Calculated properties

Ac3Cd2In3 (Cmcm) was studied in DFT (r2SCAN), where its bulk modulus equals 48 GPa. La₃BiCu₂O₈ (No. 38) was studied in DFT (r2SCAN), where its bulk modulus equals 132 GPa. Within DFT (r2SCAN), Sc₆Pd₇Al₁₆ (No. 225) is found to have a bulk modulus of 123 GPa. AgAsTeO₆ (No. 163) was studied in DFT (r2SCAN), where its bulk modulus equals 92 GPa. Li₁₆Mn₇MoTe₈O₄₈ (No. 146) was studied in r²SCAN+U, where its bulk modulus equals 152 GPa. Mn3B (Cmcm) was studied in DFT (r2SCAN), where its bulk modulus equals 112 GPa. Within r²SCAN+D4, Li₂C₂N₈·2H₂O (No. 2) is found to have a bulk modulus of 34 GPa. Ti₂Ge₃Si (No. 20) was studied in DFT (r2SCAN), where its bulk modulus equals 128 GPa. Within DFT (r2SCAN), Sc₅Ge₃ (No. 193) is found to have a bulk modulus of 91 GPa. Ba₃Ru₂O₉ (No. 166) was studied in DFT (r2SCAN), where its bulk modulus equals 105 GPa. Zr₄Si₃Sb₅ (No. 115) was studied in DFT (r2SCAN), where its bulk modulus equals 106 GPa. K₂AgAs (No. 63) was studied in r²SCAN+rVV10, where its bulk modulus equals 25 GPa. Within DFT (r2SCAN), MoFe₂B₄ (No. 71) is found to have a bulk modulus of 261 GPa. Within r²SCAN+rVV10, HfTaSe₄ (No. 12) is found to have a bulk modulus of 40 GPa. Within DFT (r2SCAN), MgHf₂N₃ (No. 62) is found to have a bulk modulus of 243 GPa. Cs₂HoF₅ (No. 62) was studied in r²SCAN+rVV10, where its bulk modulus equals 43 GPa.